Relaxed structures from a DFT study of O on C's site at the threading edge (a-type) dislocation in SiC (P63mc)

They can include metastable forms and reference structures, such as a clean host or a free molecule. Learned potentials proposed many of the starting structures, and made any amorphous part.

The defect in the dipole's cell (C239OSi240, charge +2), relaxed in r2SCAN:
480
Lattice="13.9724 -16.1839 0.0157 16.7774 16.1839 -0.0009 0 0 10.0766" pbc="T T T"
Si 19.751 -5.73 0.013
Si 3.01 -3.273 0.006
Si 8.899 -3.333 0.008
Si 11.842 -3.203 0.007
Si 9.936 -0.522 0.006
Si 19.123 -0.277 0.01
Si 23.378 -0.3 0.017
Si 4.053 2.112 0.012
Si 7.646 2.104 0.024
Si 9.009 4.922 0.002
Si 21.19 5.188 0.007
Si 16.818 13.042 0
Si 4.805 -0.774 0.077
Si 7.108 -0.802 0.111
C 5.957 -3.477 1.849
C 18.746 -0.125 1.809
C 14.851 -13.965 1.9
C 10.431 -11.254 1.889
C 13.499 -11.277 1.898
C 16.633 -11.307 1.908
C 8.996 -8.604 1.883
C 12.037 -8.609 1.892
C 15.116 -8.59 1.9
C 18.237 -8.552 1.908
C 21.333 -8.52 1.911
C 7.482 -6.017 1.875
C 10.5 -5.968 1.887
C 13.526 -5.909 1.895
C 16.612 -5.847 1.898
C 19.76 -5.695 1.913
C 22.889 -5.713 1.907
C 8.903 -3.367 1.884
C 3.024 -3.27 1.887
C 11.845 -3.227 1.896
C 14.873 -3.169 1.898
C 17.994 -3.059 1.903
C 24.627 -3.068 1.905
C 21.364 -2.822 1.9
C 7.292 -0.757 1.937
C 4.676 -0.683 1.927
C 1.841 -0.495 1.875
C 10.024 -0.542 1.885
C 12.951 -0.455 1.887
C 15.933 -0.393 1.885
C 26.56 -0.414 1.899
C 29.604 -0.446 1.897
C 23.518 -0.305 1.896
C 4.113 2.1 1.898
C 7.508 2.063 1.905
C 10.774 2.218 1.894
C 28.522 2.249 1.892
C 13.874 2.299 1.882
C 25.507 2.308 1.882
C 16.838 2.406 1.865
C 19.765 2.519 1.893
C 22.582 2.454 1.894
C 5.823 4.826 1.895
C 8.978 4.898 1.902
C 12.102 4.981 1.891
C 15.158 5.037 1.881
C 24.192 5.011 1.876
C 18.17 5.084 1.874
C 21.185 5.116 1.878
C 22.724 7.636 1.877
C 10.467 7.69 1.893
C 13.565 7.7 1.887
C 16.618 7.706 1.882
C 19.655 7.68 1.878
C 21.201 10.208 1.874
C 18.18 10.322 1.882
C 12.059 10.392 1.887
C 15.143 10.371 1.885
C 16.823 13.027 1.887
C 13.772 13.06 1.888
Si 13.222 -14.862 2.526
Si 11.927 -12.163 2.525
Si 15.024 -12.183 2.524
Si 10.502 -9.494 2.524
Si 13.566 -9.497 2.526
Si 16.673 -9.489 2.527
Si 19.791 -9.498 2.527
Si 8.998 -6.865 2.522
Si 5.947 -6.825 2.521
Si 12.025 -6.843 2.525
Si 15.088 -6.792 2.526
Si 18.213 -6.701 2.528
Si 21.324 -6.655 2.53
Si 4.45 -4.255 2.515
Si 7.452 -4.299 2.515
Si 10.414 -4.217 2.522
Si 13.398 -4.127 2.524
Si 16.489 -4.051 2.525
Si 26.148 -4.007 2.532
Si 22.963 -3.874 2.533
Si 19.714 -3.809 2.538
Si 5.974 -1.776 2.511
Si 8.72 -1.622 2.522
Si 3.193 -1.508 2.533
Si 11.552 -1.442 2.519
Si 14.518 -1.386 2.511
Si 17.569 -1.301 2.501
Si 24.955 -1.302 2.529
Si 28.027 -1.35 2.53
Si 5.719 0.973 2.471
Si 9.278 1.18 2.505
Si 2.378 1.254 2.506
Si 12.426 1.321 2.511
Si 15.452 1.39 2.502
Si 23.969 1.448 2.51
Si 26.943 1.355 2.523
Si 18.358 1.549 2.475
Si 21.148 1.509 2.533
Si 4.214 3.918 2.502
Si 7.421 3.902 2.502
Si 10.589 4.025 2.51
Si 13.676 4.095 2.512
Si 25.66 4.074 2.52
Si 16.693 4.167 2.506
Si 22.658 4.209 2.516
Si 19.696 4.261 2.514
Si 8.927 6.737 2.516
Si 12.032 6.788 2.516
Si 15.1 6.812 2.516
Si 18.136 6.832 2.516
Si 21.184 6.84 2.52
Si 24.233 6.755 2.519
Si 19.668 9.41 2.52
Si 10.477 9.516 2.516
Si 13.59 9.485 2.517
Si 16.645 9.466 2.518
Si 15.266 12.143 2.518
Si 18.272 12.074 2.521
Si 17.074 14.802 2.516
Si 21.851 -1 2.599
C 5.954 -1.867 4.327
C 13.259 -14.867 4.426
C 11.942 -12.172 4.42
C 15.039 -12.186 4.424
C 10.506 -9.507 4.415
C 13.573 -9.503 4.422
C 16.679 -9.491 4.429
C 19.794 -9.511 4.436
C 9 -6.878 4.405
C 12.024 -6.855 4.416
C 5.944 -6.836 4.4
C 15.086 -6.796 4.425
C 18.216 -6.706 4.435
C 21.326 -6.668 4.438
C 4.443 -4.285 4.386
C 7.453 -4.331 4.391
C 10.411 -4.243 4.405
C 13.381 -4.139 4.418
C 16.479 -4.051 4.429
C 26.166 -4.011 4.433
C 22.972 -3.903 4.445
C 19.722 -3.805 4.444
C 8.746 -1.698 4.401
C 3.234 -1.531 4.407
C 11.514 -1.469 4.413
C 14.477 -1.409 4.408
C 28.071 -1.36 4.424
C 17.549 -1.327 4.389
C 24.995 -1.302 4.422
C 21.983 -1.216 4.415
C 5.665 1.056 4.417
C 9.26 1.179 4.422
C 2.413 1.258 4.417
C 12.39 1.309 4.417
C 26.962 1.345 4.419
C 15.435 1.378 4.409
C 23.925 1.427 4.404
C 18.398 1.537 4.392
O 21.155 1.867 4.361
C 4.218 3.927 4.412
C 7.413 3.875 4.416
C 10.579 4.012 4.415
C 13.664 4.077 4.412
C 16.691 4.146 4.405
C 25.661 4.057 4.415
C 22.665 4.218 4.398
C 19.68 4.264 4.396
C 8.922 6.72 4.419
C 12.029 6.774 4.416
C 15.099 6.797 4.41
C 18.129 6.825 4.401
C 21.179 6.835 4.398
C 24.235 6.753 4.405
C 19.664 9.397 4.397
C 10.479 9.502 4.421
C 13.596 9.476 4.414
C 16.65 9.457 4.406
C 15.288 12.133 4.41
C 18.288 12.063 4.4
C 17.122 14.786 4.411
Si 14.882 -13.971 5.048
Si 10.448 -11.263 5.046
Si 13.515 -11.284 5.045
Si 16.639 -11.314 5.042
Si 9.003 -8.605 5.043
Si 12.041 -8.619 5.044
Si 15.117 -8.599 5.045
Si 18.236 -8.571 5.047
Si 21.332 -8.543 5.049
Si 7.479 -6.032 5.042
Si 10.494 -5.984 5.043
Si 13.514 -5.923 5.044
Si 16.602 -5.861 5.047
Si 19.759 -5.732 5.048
Si 5.951 -3.523 5.046
Si 8.89 -3.422 5.048
Si 3.049 -3.284 5.035
Si 11.812 -3.246 5.043
Si 14.837 -3.189 5.044
Si 4.788 -0.704 5.002
Si 12.872 -0.468 5.049
Si 7.493 2.021 5.039
Si 4.112 2.112 5.024
Si 10.744 2.213 5.038
Si 28.554 2.241 5.048
Si 13.834 2.294 5.041
Si 22.647 2.527 5.044
Si 5.82 4.81 5.032
Si 8.966 4.872 5.028
Si 12.086 4.97 5.034
Si 15.143 5.029 5.038
Si 24.213 5.03 5.045
Si 18.151 5.103 5.043
Si 21.185 5.132 5.042
Si 22.723 7.638 5.041
Si 10.466 7.67 5.034
Si 13.564 7.692 5.036
Si 16.615 7.708 5.037
Si 19.651 7.684 5.039
Si 21.198 10.198 5.039
Si 18.189 10.32 5.036
Si 12.072 10.384 5.037
Si 15.156 10.367 5.037
Si 16.857 13.02 5.036
Si 13.81 13.055 5.035
Si 22.902 -5.751 5.053
Si 17.98 -3.09 5.053
Si 24.661 -3.074 5.053
Si 21.408 -2.92 5.075
Si 7.26 -1.02 5.097
Si 9.948 -0.56 5.064
Si 1.919 -0.504 5.058
Si 29.668 -0.454 5.055
Si 15.818 -0.382 5.052
Si 26.622 -0.422 5.051
Si 23.551 -0.329 5.057
Si 18.568 -0.104 5.147
Si 25.523 2.296 5.052
Si 16.813 2.407 5.051
Si 19.724 2.588 5.051
C 14.869 -13.967 6.942
C 10.439 -11.251 6.93
C 13.505 -11.272 6.934
C 16.63 -11.305 6.937
C 9.003 -8.585 6.923
C 12.038 -8.6 6.931
C 15.115 -8.587 6.938
C 18.235 -8.57 6.946
C 21.334 -8.537 6.948
C 7.484 -6.002 6.915
C 10.491 -5.951 6.925
C 13.517 -5.901 6.933
C 16.609 -5.849 6.943
C 19.751 -5.731 6.948
C 5.952 -3.5 6.906
C 8.867 -3.352 6.914
C 3.042 -3.283 6.904
C 11.809 -3.221 6.926
C 14.852 -3.167 6.932
C 17.993 -3.073 6.942
C 24.607 -3.061 6.947
C 5.131 -0.784 6.876
C 6.768 -0.807 6.89
C 2.041 -0.51 6.939
C 9.797 -0.548 6.941
C 12.856 -0.466 6.932
C 29.688 -0.452 6.942
C 15.891 -0.411 6.925
C 26.615 -0.421 6.938
C 18.933 -0.32 6.898
C 23.575 -0.336 6.926
C 4.111 2.117 6.927
C 7.583 2.094 6.936
C 10.793 2.233 6.933
C 28.543 2.245 6.935
C 13.877 2.296 6.929
C 25.515 2.298 6.932
C 16.875 2.366 6.926
C 22.612 2.529 6.88
C 19.77 2.556 6.882
C 5.832 4.804 6.933
C 8.994 4.908 6.924
C 12.11 4.989 6.926
C 15.169 5.032 6.923
C 24.204 5.045 6.922
C 18.168 5.106 6.918
C 21.184 5.166 6.906
C 10.47 7.691 6.93
C 13.57 7.705 6.926
C 16.62 7.719 6.92
C 19.65 7.705 6.913
C 22.725 7.665 6.915
C 21.197 10.219 6.912
C 18.185 10.333 6.915
C 12.058 10.399 6.93
C 15.151 10.381 6.923
C 16.852 13.03 6.919
C 13.787 13.064 6.924
C 22.88 -5.722 6.953
C 21.309 -2.86 6.966
Si 4.579 -2.493 7.546
Si 16.526 -13.108 7.57
Si 13.362 -13.049 7.568
Si 11.993 -10.37 7.565
Si 15.084 -10.391 7.566
Si 18.229 -10.428 7.568
Si 8.968 -10.317 7.566
Si 7.491 -7.713 7.563
Si 10.521 -7.706 7.564
Si 13.565 -7.693 7.564
Si 16.659 -7.674 7.566
Si 19.776 -7.607 7.569
Si 22.876 -7.58 7.572
Si 5.957 -5.182 7.563
Si 8.96 -5.097 7.567
Si 11.962 -5.008 7.563
Si 15.016 -4.971 7.564
Si 18.126 -4.895 7.566
Si 24.495 -4.863 7.569
Si 21.311 -4.771 7.577
Si 7.339 -2.546 7.569
Si 10.238 -2.33 7.564
Si 13.244 -2.259 7.562
Si 16.315 -2.209 7.563
Si 26.27 -2.193 7.569
Si 19.508 -2.097 7.557
Si 23.09 -2.084 7.575
Si 3.76 0.342 7.567
Si 8.08 0.34 7.587
Si 0.569 0.446 7.561
Si 11.217 0.456 7.569
Si 14.264 0.519 7.569
Si 25.183 0.534 7.574
Si 28.224 0.478 7.571
Si 17.25 0.612 7.578
Si 22.343 0.826 7.551
Si 20.123 0.873 7.551
Si 5.839 2.932 7.57
Si 9.12 3.098 7.558
Si 12.27 3.199 7.559
Si 27.08 3.173 7.567
Si 15.312 3.265 7.562
Si 24.131 3.318 7.56
Si 18.265 3.382 7.56
Si 21.202 3.483 7.564
Si 7.387 5.781 7.555
Si 10.518 5.869 7.555
Si 13.613 5.922 7.556
Si 16.645 5.973 7.56
Si 19.663 5.998 7.563
Si 22.721 5.959 7.565
Si 21.192 8.512 7.56
Si 12.023 8.601 7.555
Si 15.102 8.612 7.556
Si 18.145 8.594 7.557
Si 19.73 11.159 7.556
Si 13.641 11.285 7.555
Si 16.708 11.263 7.555
Si 18.428 13.902 7.555
Si 15.39 13.959 7.554
C 8.951 -10.316 9.447
C 7.491 -7.702 9.442
C 5.961 -5.154 9.434
C 8.978 -5.08 9.449
C 4.522 -2.479 9.428
C 7.398 -2.503 9.435
C 3.569 0.371 9.435
C 8.282 0.38 9.442
C 11.336 0.478 9.449
C 17.42 0.606 9.439
C 22.044 0.841 9.44
C 20.406 0.872 9.438
C 15.363 3.272 9.443
C 24.089 3.311 9.436
C 18.31 3.371 9.431
C 21.202 3.512 9.428
C 16.663 5.97 9.443
C 19.668 6.003 9.438
C 22.72 5.966 9.439
C 21.196 8.518 9.44
C 15.102 8.616 9.448
C 18.143 8.596 9.444
C 19.716 11.163 9.445
C 16.691 11.271 9.448
C 18.376 13.913 9.446
C 15.339 13.967 9.449
C 14.44 -15.724 9.46
C 16.495 -13.098 9.473
C 13.322 -13.039 9.462
C 11.976 -10.363 9.457
C 15.072 -10.382 9.467
C 18.23 -10.424 9.475
C 10.521 -7.699 9.452
C 13.566 -7.681 9.461
C 16.663 -7.662 9.468
C 19.776 -7.587 9.476
C 22.877 -7.567 9.476
C 11.98 -4.989 9.457
C 15.035 -4.952 9.462
C 18.14 -4.871 9.468
C 24.481 -4.852 9.469
C 21.311 -4.752 9.483
C 10.293 -2.304 9.453
C 13.301 -2.238 9.458
C 16.37 -2.183 9.462
C 26.217 -2.185 9.468
C 19.555 -2.06 9.473
C 23.035 -2.08 9.474
C 14.376 0.532 9.452
C 25.047 0.549 9.463
C 28.136 0.488 9.462
C 5.846 2.893 9.468
C 9.157 3.116 9.465
C 12.318 3.213 9.455
C 27.038 3.182 9.452
C 7.391 5.788 9.462
C 10.532 5.882 9.459
C 13.631 5.93 9.45
C 12.023 8.609 9.453
C 13.622 11.293 9.451
Si 14.822 -13.961 10.087
Si 13.486 -11.265 10.085
Si 16.614 -11.3 10.088
Si 10.423 -11.24 10.082
Si 8.997 -8.575 10.081
Si 12.034 -8.592 10.082
Si 15.11 -8.581 10.084
Si 18.233 -8.566 10.086
Si 21.334 -8.529 10.089
Si 7.484 -5.979 10.081
Si 10.499 -5.942 10.082
Si 13.525 -5.89 10.082
Si 16.615 -5.841 10.08
Si 22.885 -5.721 10.085
Si 5.953 -3.436 10.064
Si 14.882 -3.153 10.081
Si 18.018 -3.059 10.078
Si 24.589 -3.052 10.085
Si 21.321 -2.884 10.077
Si 1.911 -0.497 10.069
Si 12.942 -0.448 10.078
Si 15.988 -0.394 10.074
Si 26.523 -0.408 10.088
Si 29.608 -0.442 10.088
Si 10.842 2.246 10.079
Si 13.923 2.312 10.073
Si 25.476 2.312 10.077
Si 28.5 2.254 10.083
Si 16.92 2.383 10.061
Si 19.825 2.548 10.079
Si 22.569 2.518 10.082
Si 5.831 4.803 10.072
Si 12.127 5.003 10.075
Si 15.184 5.049 10.072
Si 24.19 5.048 10.076
Si 18.19 5.114 10.073
Si 10.477 7.7 10.073
Si 13.574 7.716 10.073
Si 16.624 7.727 10.075
Si 19.655 7.722 10.078
Si 22.729 7.679 10.078
Si 21.203 10.242 10.078
Si 18.176 10.34 10.077
Si 12.053 10.408 10.071
Si 15.142 10.39 10.074
Si 13.758 13.075 10.074

The defect in the dipole's cell (C239OSi240, charge +2), relaxed in r2SCAN:
480
Lattice="13.9724 -16.1839 0.0157 16.7774 16.1839 -0.0009 0 0 10.0766" pbc="T T T"
Si 10.428 -11.226 0.011
Si 7.486 -5.971 0.006
Si 3.007 -3.271 0.006
Si 8.902 -3.328 0.009
Si 11.851 -3.198 0.007
Si 9.948 -0.523 0.006
Si 16.023 -0.394 0.009
Si 26.497 -0.407 0.019
Si 29.595 -0.441 0.014
Si 19.175 -0.273 0.046
Si 23.3 -0.302 0.043
Si 4.054 2.107 0.011
Si 7.655 2.098 0.022
Si 25.471 2.331 0.014
Si 28.499 2.262 0.014
Si 21.191 5.2 0.012
Si 19.654 7.728 0.004
Si 4.804 -0.774 0.077
Si 7.11 -0.799 0.111
C 5.956 -3.474 1.849
C 14.847 -13.967 1.901
C 13.501 -11.275 1.9
C 16.633 -11.316 1.907
C 10.436 -11.246 1.894
C 9.004 -8.588 1.886
C 12.042 -8.602 1.893
C 15.119 -8.591 1.898
C 18.235 -8.572 1.9
C 21.334 -8.542 1.901
C 7.484 -6.008 1.877
C 10.505 -5.958 1.887
C 13.531 -5.904 1.893
C 16.616 -5.852 1.893
C 19.753 -5.743 1.893
C 22.885 -5.747 1.89
C 8.905 -3.359 1.885
C 3.018 -3.267 1.887
C 11.853 -3.222 1.895
C 14.887 -3.168 1.894
C 18.013 -3.074 1.892
C 24.595 -3.071 1.896
C 21.337 -2.943 1.872
C 7.29 -0.751 1.939
C 4.672 -0.685 1.926
C 1.829 -0.495 1.876
C 10.036 -0.542 1.885
C 12.983 -0.457 1.891
C 16.009 -0.399 1.898
C 26.497 -0.411 1.91
C 29.577 -0.444 1.901
C 19.036 -0.193 1.905
C 4.113 2.094 1.896
C 7.517 2.06 1.903
C 10.788 2.215 1.893
C 13.894 2.296 1.886
C 25.496 2.31 1.89
C 28.517 2.253 1.898
C 16.876 2.381 1.87
C 22.616 2.506 1.865
C 19.74 2.574 1.857
C 5.825 4.813 1.89
C 8.984 4.888 1.898
C 12.109 4.976 1.89
C 15.167 5.032 1.884
C 24.207 5.039 1.882
C 18.16 5.107 1.876
C 21.187 5.135 1.884
C 22.726 7.65 1.88
C 10.469 7.678 1.887
C 13.565 7.7 1.885
C 16.612 7.717 1.882
C 19.652 7.691 1.88
C 21.199 10.215 1.875
C 18.175 10.329 1.883
C 12.05 10.392 1.882
C 15.134 10.379 1.883
C 16.811 13.031 1.886
C 13.754 13.065 1.886
C 23.327 -0.323 1.972
Si 13.218 -14.859 2.529
Si 11.929 -12.155 2.529
Si 15.024 -12.184 2.525
Si 10.506 -9.482 2.527
Si 13.568 -9.493 2.527
Si 16.671 -9.5 2.524
Si 19.79 -9.516 2.52
Si 9.003 -6.852 2.525
Si 5.948 -6.815 2.523
Si 12.03 -6.834 2.525
Si 15.09 -6.791 2.522
Si 18.205 -6.73 2.517
Si 21.319 -6.689 2.517
Si 7.454 -4.292 2.516
Si 4.448 -4.25 2.516
Si 10.419 -4.207 2.522
Si 13.407 -4.12 2.522
Si 16.496 -4.049 2.518
Si 26.132 -4.005 2.525
Si 19.688 -3.891 2.513
Si 22.952 -3.928 2.513
Si 5.973 -1.775 2.511
Si 8.725 -1.614 2.522
Si 3.187 -1.507 2.533
Si 11.573 -1.438 2.52
Si 14.568 -1.382 2.514
Si 17.682 -1.291 2.506
Si 24.861 -1.303 2.524
Si 27.989 -1.348 2.528
Si 5.731 0.964 2.469
Si 9.294 1.181 2.505
Si 2.378 1.253 2.506
Si 12.446 1.32 2.513
Si 15.482 1.385 2.511
Si 26.934 1.365 2.528
Si 18.419 1.514 2.498
Si 23.941 1.461 2.529
Si 4.216 3.909 2.5
Si 7.427 3.893 2.499
Si 10.599 4.019 2.509
Si 13.687 4.089 2.514
Si 25.662 4.09 2.526
Si 16.707 4.156 2.513
Si 19.68 4.297 2.529
Si 22.675 4.254 2.534
Si 8.931 6.721 2.51
Si 12.037 6.779 2.514
Si 15.104 6.81 2.517
Si 18.13 6.845 2.521
Si 24.24 6.778 2.526
Si 21.184 6.854 2.526
Si 19.665 9.417 2.522
Si 10.476 9.497 2.507
Si 13.586 9.485 2.514
Si 16.639 9.472 2.519
Si 15.254 12.148 2.516
Si 18.265 12.078 2.521
Si 17.058 14.804 2.516
Si 21.578 -1.201 2.598
Si 21.153 1.845 2.662
O 21.524 -1.492 4.244
C 5.955 -1.864 4.328
C 13.268 -14.864 4.429
C 11.951 -12.162 4.425
C 15.042 -12.188 4.425
C 10.515 -9.488 4.418
C 13.577 -9.499 4.422
C 16.677 -9.501 4.425
C 19.794 -9.525 4.429
C 9.004 -6.866 4.407
C 5.943 -6.828 4.403
C 12.029 -6.845 4.416
C 15.088 -6.797 4.422
C 18.207 -6.733 4.424
C 21.322 -6.692 4.425
C 4.44 -4.279 4.388
C 7.454 -4.324 4.392
C 10.415 -4.234 4.405
C 13.388 -4.134 4.417
C 16.484 -4.054 4.423
C 26.14 -4.005 4.428
C 19.7 -3.88 4.422
C 22.943 -3.924 4.427
C 8.75 -1.692 4.402
C 3.231 -1.529 4.407
C 11.527 -1.466 4.414
C 14.503 -1.407 4.41
C 28.056 -1.361 4.423
C 17.604 -1.331 4.393
C 24.947 -1.319 4.412
C 5.669 1.052 4.415
C 9.267 1.179 4.422
C 2.414 1.257 4.417
C 12.392 1.309 4.418
C 15.42 1.378 4.415
C 26.992 1.364 4.426
C 24.041 1.51 4.417
C 18.329 1.555 4.403
C 21.178 1.625 4.398
C 4.219 3.92 4.41
C 7.417 3.867 4.413
C 10.584 4.008 4.413
C 13.666 4.076 4.414
C 25.685 4.095 4.421
C 16.684 4.152 4.411
C 22.684 4.224 4.41
C 19.675 4.255 4.406
C 8.925 6.708 4.413
C 12.031 6.771 4.413
C 15.097 6.802 4.411
C 18.126 6.829 4.405
C 21.18 6.837 4.403
C 24.242 6.769 4.41
C 19.661 9.402 4.4
C 10.476 9.491 4.412
C 13.589 9.481 4.411
C 16.644 9.463 4.406
C 15.273 12.139 4.409
C 18.281 12.068 4.4
C 17.113 14.787 4.411
Si 14.889 -13.97 5.05
Si 13.523 -11.277 5.047
Si 16.642 -11.32 5.04
Si 9.006 -8.591 5.047
Si 12.048 -8.606 5.046
Si 15.121 -8.598 5.043
Si 18.233 -8.588 5.041
Si 21.332 -8.562 5.041
Si 7.48 -6.025 5.044
Si 10.498 -5.974 5.044
Si 13.519 -5.916 5.042
Si 16.603 -5.866 5.041
Si 19.744 -5.774 5.034
Si 22.897 -5.775 5.039
Si 5.951 -3.52 5.047
Si 8.893 -3.416 5.049
Si 3.045 -3.282 5.035
Si 11.819 -3.241 5.042
Si 14.847 -3.185 5.042
Si 17.982 -3.097 5.046
Si 21.342 -3.031 5.006
Si 4.789 -0.703 5.002
Si 12.89 -0.467 5.048
Si 7.502 2.015 5.038
Si 4.116 2.108 5.022
Si 10.752 2.21 5.038
Si 13.837 2.29 5.044
Si 19.757 2.52 5.046
Si 5.824 4.799 5.028
Si 8.971 4.861 5.025
Si 12.092 4.965 5.033
Si 15.145 5.031 5.039
Si 18.156 5.098 5.045
Si 21.183 5.12 5.039
Si 22.721 7.644 5.044
Si 10.467 7.659 5.028
Si 13.563 7.692 5.034
Si 16.614 7.711 5.038
Si 19.651 7.685 5.04
Si 21.196 10.203 5.041
Si 18.186 10.323 5.037
Si 12.062 10.38 5.031
Si 15.15 10.37 5.035
Si 16.848 13.021 5.037
Si 13.793 13.053 5.035
Si 10.464 -11.237 5.052
Si 24.622 -3.093 5.055
Si 7.262 -1.015 5.097
Si 9.958 -0.559 5.064
Si 1.916 -0.503 5.058
Si 15.846 -0.377 5.055
Si 26.658 -0.388 5.066
Si 29.669 -0.447 5.058
Si 18.606 -0.072 5.138
Si 28.578 2.256 5.055
Si 16.802 2.409 5.056
Si 25.588 2.359 5.069
Si 22.613 2.488 5.052
Si 24.213 5.044 5.052
Si 23.854 -0.125 5.151
C 14.87 -13.966 6.944
C 13.51 -11.268 6.936
C 16.632 -11.31 6.935
C 10.449 -11.237 6.937
C 9.01 -8.572 6.926
C 12.045 -8.592 6.932
C 15.119 -8.588 6.935
C 18.236 -8.582 6.939
C 21.335 -8.552 6.939
C 7.486 -5.995 6.917
C 10.497 -5.942 6.925
C 13.523 -5.897 6.932
C 16.613 -5.853 6.936
C 19.748 -5.75 6.932
C 22.878 -5.734 6.937
C 5.952 -3.497 6.907
C 3.038 -3.279 6.904
C 8.87 -3.347 6.914
C 11.816 -3.217 6.925
C 14.861 -3.166 6.93
C 18.001 -3.078 6.935
C 24.588 -3.059 6.942
C 21.3 -2.844 6.895
C 5.131 -0.783 6.876
C 6.77 -0.806 6.89
C 2.034 -0.509 6.939
C 9.807 -0.547 6.941
C 12.871 -0.465 6.932
C 15.91 -0.409 6.931
C 26.598 -0.409 6.947
C 29.677 -0.449 6.943
C 18.939 -0.309 6.9
C 23.543 -0.32 6.917
C 4.112 2.113 6.926
C 7.589 2.09 6.935
C 10.8 2.23 6.934
C 13.881 2.296 6.934
C 25.534 2.322 6.95
C 28.549 2.254 6.943
C 16.871 2.367 6.937
C 19.751 2.577 6.904
C 22.643 2.557 6.907
C 5.834 4.794 6.929
C 8.999 4.9 6.921
C 12.113 4.987 6.925
C 15.169 5.035 6.926
C 18.164 5.117 6.92
C 24.215 5.066 6.927
C 21.187 5.177 6.906
C 10.471 7.684 6.924
C 13.568 7.707 6.924
C 16.616 7.727 6.92
C 19.649 7.712 6.915
C 22.726 7.675 6.918
C 21.196 10.225 6.913
C 18.181 10.339 6.916
C 12.05 10.401 6.925
C 15.144 10.387 6.922
C 16.843 13.034 6.919
C 13.773 13.07 6.922
Si 21.305 -4.792 7.545
Si 4.578 -2.492 7.546
Si 19.501 -2.078 7.539
Si 23.062 -2.09 7.545
Si 7.391 5.768 7.55
Si 8.903 8.588 7.547
Si 16.529 -13.111 7.57
Si 13.369 -13.042 7.573
Si 12.001 -10.359 7.569
Si 15.089 -10.39 7.566
Si 18.232 -10.438 7.564
Si 8.975 -10.3 7.571
Si 7.493 -7.705 7.565
Si 10.527 -7.695 7.566
Si 13.571 -7.688 7.564
Si 16.663 -7.677 7.562
Si 19.776 -7.625 7.56
Si 5.957 -5.179 7.564
Si 8.963 -5.091 7.568
Si 11.968 -5.002 7.562
Si 15.022 -4.969 7.56
Si 18.129 -4.899 7.556
Si 24.485 -4.87 7.562
Si 7.34 -2.543 7.57
Si 10.245 -2.328 7.564
Si 13.253 -2.256 7.56
Si 16.324 -2.205 7.559
Si 26.256 -2.193 7.569
Si 3.759 0.341 7.567
Si 8.088 0.337 7.586
Si 0.567 0.449 7.563
Si 11.231 0.454 7.569
Si 14.283 0.519 7.572
Si 28.225 0.491 7.582
Si 17.273 0.614 7.593
Si 25.193 0.574 7.608
Si 20.114 0.9 7.55
Si 22.324 0.871 7.552
Si 5.844 2.923 7.568
Si 9.128 3.091 7.557
Si 12.279 3.196 7.561
Si 27.095 3.193 7.582
Si 15.318 3.264 7.569
Si 24.14 3.347 7.573
Si 18.259 3.393 7.564
Si 21.199 3.49 7.557
Si 10.522 5.86 7.551
Si 13.616 5.921 7.557
Si 16.645 5.978 7.56
Si 19.663 6.001 7.563
Si 22.72 5.968 7.566
Si 21.19 8.517 7.562
Si 12.021 8.597 7.551
Si 15.099 8.615 7.556
Si 18.143 8.597 7.558
Si 19.728 11.162 7.557
Si 13.633 11.286 7.552
Si 16.704 11.265 7.555
Si 18.423 13.903 7.556
Si 15.382 13.961 7.554
C 7.495 -7.693 9.445
C 5.961 -5.15 9.435
C 8.981 -5.074 9.45
C 4.52 -2.478 9.428
C 7.399 -2.501 9.436
C 3.563 0.368 9.435
C 8.289 0.377 9.442
C 20.409 0.892 9.433
C 22.036 0.863 9.439
C 15.372 3.273 9.45
C 24.103 3.334 9.442
C 18.303 3.389 9.431
C 21.205 3.531 9.424
C 16.66 5.98 9.445
C 19.667 6.013 9.441
C 22.723 5.978 9.443
C 21.196 8.525 9.442
C 12.02 8.608 9.45
C 15.097 8.622 9.448
C 18.14 8.603 9.445
C 19.713 11.167 9.446
C 13.613 11.297 9.448
C 16.685 11.275 9.448
C 18.369 13.914 9.446
C 15.327 13.97 9.449
C 14.429 -15.725 9.462
C 16.494 -13.103 9.473
C 13.322 -13.037 9.466
C 11.983 -10.356 9.46
C 15.076 -10.383 9.466
C 18.232 -10.435 9.47
C 8.96 -10.302 9.451
C 10.527 -7.69 9.453
C 13.573 -7.678 9.46
C 16.668 -7.667 9.463
C 19.776 -7.607 9.465
C 22.877 -7.581 9.465
C 11.986 -4.985 9.457
C 15.043 -4.952 9.458
C 18.145 -4.88 9.457
C 24.471 -4.855 9.461
C 21.306 -4.774 9.45
C 10.299 -2.303 9.453
C 13.312 -2.238 9.457
C 16.385 -2.186 9.459
C 26.199 -2.182 9.466
C 19.572 -2.067 9.459
C 23.003 -2.081 9.456
C 11.35 0.476 9.451
C 14.399 0.529 9.459
C 25.012 0.55 9.494
C 28.118 0.492 9.47
C 17.458 0.601 9.463
C 5.848 2.885 9.466
C 9.165 3.109 9.464
C 12.327 3.21 9.457
C 27.041 3.191 9.463
C 7.394 5.775 9.456
C 10.536 5.875 9.455
C 13.633 5.93 9.451
Si 21.298 -2.922 10.045
Si 14.82 -13.961 10.088
Si 13.49 -11.261 10.087
Si 16.615 -11.306 10.086
Si 9.002 -8.562 10.084
Si 12.039 -8.584 10.084
Si 15.114 -8.582 10.082
Si 18.233 -8.58 10.079
Si 21.334 -8.548 10.08
Si 10.504 -5.933 10.083
Si 13.531 -5.886 10.08
Si 16.619 -5.845 10.075
Si 19.745 -5.755 10.068
Si 22.879 -5.741 10.067
Si 5.953 -3.433 10.065
Si 14.894 -3.151 10.077
Si 18.029 -3.063 10.066
Si 24.567 -3.053 10.07
Si 1.904 -0.498 10.07
Si 12.963 -0.448 10.082
Si 10.855 2.242 10.079
Si 13.938 2.309 10.078
Si 16.936 2.382 10.072
Si 22.574 2.545 10.068
Si 19.821 2.569 10.064
Si 5.834 4.791 10.068
Si 9.015 4.912 10.075
Si 12.135 4.998 10.075
Si 15.19 5.047 10.075
Si 18.188 5.124 10.076
Si 24.195 5.068 10.082
Si 10.478 7.689 10.067
Si 13.574 7.715 10.072
Si 16.621 7.732 10.076
Si 22.731 7.689 10.082
Si 21.202 10.247 10.079
Si 18.173 10.344 10.078
Si 12.047 10.405 10.066
Si 15.136 10.393 10.073
Si 16.81 13.044 10.076
Si 13.745 13.076 10.07
